* Ti4NbS8 in R-3m: DFT-HSE06 maximum absolute local magnetic moment on Ti (atomic-sphere integration) 0.66 μ_B, maximum absolute local magnetic moment on Nb (atomic-sphere integration) 0.29 μ_B
* Fe13O15 in P-1: r2SCAN+U G 66.8 GPa, Young modulus 175 GPa, Poisson's ratio (μ) 0.31, calculated density 5.43 g/cm^3, bulk modulus B 153 GPa, AU 0.05
* TaFeRuGa in F-43m: DFT-r2SCAN density of states effective mass for electrons 5.6 m0, Nc at 300 K 3.3e+20 cm⁻³, energy difference between the first and second conduction bands 0.00 eV, effective mass of a hole (m*h) 0.29 m0, mh* (DOS) 0.67 m0, valence-band effective DOS at 300 K 1.4e+19 cm⁻³
* RbPuV2O8 in C2/m: r2SCAN+U width of the fully spin-polarized energy window below the VBM 0.45 eV, energy separation between the spin-up and spin-down conduction band minima 0.59 eV
* Y3Au3Sb4 in I-43d: DFT-r2SCAN E(VB) − E(VB−1) 0.00 eV
* Cu3Zn2 in C2/m: DFT-r2SCAN atomic volume 12.2 A^3/atom
* La4C2Br5 in Immm: r2SCAN+rVV10 stiffness coefficient c44 6.1 GPa, stiffness coefficient c55 18.5 GPa, stiffness coefficient c66 25.6 GPa
* MnRh2Ir in I4/mmm: DFT-r2SCAN real permittivity ε′ at 633 nm -10, imaginary part of the dielectric function at 633 nm 45
* Mn2WGa in Fm-3m: r2SCAN+SOC orbital moment of Mn for a-axis magnetisation 0.017 μ_B, orbital moment of W for a-axis magnetisation -0.033 μ_B, orbital moment of Ga for a-axis magnetisation 0.002 μ_B
* Ni9AlSn2 in P4/mmm: DFT-r2SCAN bulk modulus B0 190 GPa
* Cs2RbCmF6 in Fm-3m: DFT-r2SCAN valence-band effective DOS at 300 K 5.1e+21 cm⁻³, splitting between the top valence band and the next same-spin band 0.00 eV, absolute energy difference between the majority- and minority-spin VBMs 2.75 eV
* TiPdPtGa in F-43m: DFT-r2SCAN average Bader volume of Ti 9.4 Å^3, average Bader volume of Pd 17.3 Å^3, average Bader volume of Pt 21.1 Å^3, average Bader volume of Ga 12.4 Å^3